compound & system & method & remark & result \\
\hline
hydroxylated α-Al2O3(0001), with 15.3 bridging OH per nm² & ordered monolayer of the silanetriol C10H7F17O3Si (O-H* + R-Si(OH)3 → O-Si(OH)2R* + H2O, R = 1H,1H,2H,2H-perfluorodecyl) & rev-vdW-DF2 & not checked against measurements; the silanes aren't cross-linked; a small difference, which magnifies errors & differential reaction energy per molecule from 2.56 to 3.41 molecules/nm² (negative = favorable) -0.8 eV \\
aqueous half-reaction [VOCl2(OH)(H2O)2] + H⁺ + e⁻ ⇌ [VOCl2(H2O)3] & - & r²SCAN-D4/SMD//B3LYP-D4 with no outer waters & the same calculation in ωB97M-V/SMD missed its lab check; the method's mean absolute error on like measurements is 0.26 V & standard half-cell reduction potential versus SHE 0.71 V \\
clean tungsten (110) surface & reaction Hf(OiPr)4 → C12H27HfO4* + H* (by C-H scission; Hf(OiPr)4 = tetraisopropoxohafnium) at a full inhibitor layer of aniline (bound by aniline → C6H6N* + ½ H2; 2.0 per nm²), 1.48 nm² periodic slab, gas held at 10 Pa & transition-state theory on optB88-vdW//r²SCAN+rVV10 & not checked against measurements; with estimated vibrations & base-10 logarithm of the unimolecular rate constant from the adsorbed state in s⁻¹ at 250 °C -2.3 \\
Ru substituting for Si at the (131) twin boundary in C54 TiSi2 & one solute atom per 0.73 nm², with a the shortest axis and c the longest & DFT-PBEsol & not checked against measurements & segregation energy at the most stable site, relative to a substitutional site in bulk TiSi$_{2}$ (negative = favorable segregation) -1.42 eV \\